At the rev-vdW-DF2//r2SCAN+rVV10 level, the etch step (*O)SiCl3 + Cl2(g) → *OCl + SiCl4(g) (Cl2 breaking the last Si-O back bond; once the site has reacted with 2 HCl) on OH-terminated SiO₂(101) (α-cristobalite, single silanols, 4.9 OH nm⁻²) (1.63 nm² cell) (remark: r2SCAN+rVV10 missed its lab check on barriers; a lower path may exist) shows an activation energy from the adsorbed state of 2.48 eV, a relative TS energy (separated reactants = 0) of 2.20 eV, a backward activation energy Ea,b (adsorbed products as reference) of 1.18 eV and an overall activation energy (maximum energy rise from any state to any later state, desorption included) of 2.48 eV. According to harmonic transition-state theory on optB88-vdW//rev-vdW-DF2, the reaction SiH4* → SiH3* + H* on Si-terminated MnP-type RhSi(011) (axes b < a < c) precovered with 4.4 PF3 per nm² (1.58 nm² cell) (remark: the same calculation in rev-vdW-DF2 missed its lab check on clean surfaces' barriers; no saddle was found on the path) has a common logarithm of the rate constant of the back reaction in s⁻¹ per site, at 300 °C and unit coverages of 10.8. At the ωB97M-V/SMD//B3LYP-D4 level, the oxidation of the Ge–Se bond in the GeSe cluster model GeH₂(OH)-SeGeH₃ by Br₂ in aqueous solution (3 further explicit waters, etchant at 1 mol/L, multistep oxidation) (remark: this method missed its lab check; a lower path may exist; rough, as its top isn't a saddle) shows a ΔE‡_elec(gas) contribution to ΔG‡ (25 °C) of -78.4 kJ/mol, an implicit solvation term in ΔG‡ (25 °C) of 41.3 kJ/mol, a zero-point energy contribution to the Gibbs free energy of activation at 25 °C of 7.7 kJ/mol, a thermal correction to ΔH‡ at 25 °C (ZPE not included) of -1.4 kJ/mol and a ΔG‡ − ΔH‡ at 25 °C (entropic term, −TΔS‡) of 56.8 kJ/mol. According to optB86b-vdW on r2SCAN geometries, a Pt dopant on an Al site (PtAl) in rhodium aluminide (RhAl) (Pm3̄m) (rich limits set by the pure elements or spontaneous vacancies, ignoring other compounds) (remark: not checked against measurements) has a defect formation energy of dissolved Pt, Rh-rich chemical potentials, bulk Pt reference of 0.08 eV and a defect formation energy of dissolved Pt, Al-rich chemical potentials, bulk Pt reference of 1.82 eV. According to transition-state theory with Eckart tunneling on PBE0-D3(BJ)//ωB97X-D3(BJ), the gas-phase reaction Al(CH3CH(CH3)O)(CH3)2 + SiCl(OSiH3)3 → Al(CH3)2Cl + Si(OSiH3)3(OCH(CH3)2) (second reactant: a molecular model of a chloride; surface modeled: silica) (remark: not checked against measurements; overstated, as the saddle lies below the reactants) has a log10 k at 100 °C (high-pressure limit, k in cm³ molecule⁻¹ s⁻¹) of -15.1, a log10 k at 200 °C (high-pressure limit, k in cm³ molecule⁻¹ s⁻¹) of -15.6, a log10 k at 300 °C (high-pressure limit, k in cm³ molecule⁻¹ s⁻¹) of -16.0 and a log10 k at 400 °C (high-pressure limit, k in cm³ molecule⁻¹ s⁻¹) of -16.1. At the r2SCAN+rVV10 level, interstitial Ta in Bi3SbTe6 (R-3m) (an ordered alloy) shows a nearest-neighbor Ta-Te distance (charge state +5) of 2.67 Å and a nearest-neighbor Ta-Sb distance (charge state +1) of 2.75 Å. At the optB88-vdW//rev-vdW-DF2 level, SiH₃Cl* dissociation to SiH₂Cl* + H* on the Ru/Si termination of CsCl-type RuSi(110), O-precovered at 13.4 nm⁻² (0.97 nm² cell) (remark: the same calculation in rev-vdW-DF2 missed its lab check on clean surfaces' barriers; the layer has a lower arrangement that the search missed; the surface itself rearranges; counts from the reactant's rearranged layer; may include a further rebuilding of the surface; it binds differently on the clean surface) shows a change in transition-state energy from the clean surface, with both energies relative to the gas of 2.40 eV. According to HSE06 on r2SCAN+rVV10 geometries, polar Pca2₁ HfO₂ containing Sc on 12.5% of cation sites together with compensating O-site vacancies on 3.12% of O sites ((001) film at +2% biaxial strain, one quasi-random Hf28Sc4O62 cell, uniform polarization reversal with the polar and spacer layers swapping roles) has a calculated electronic band gap (at the transition state) of 4.70 eV.